We ran r²SCAN on GeMgNi (Pnma, #62) and found that its density of electronic states at εF is 0.39 per eV per atom.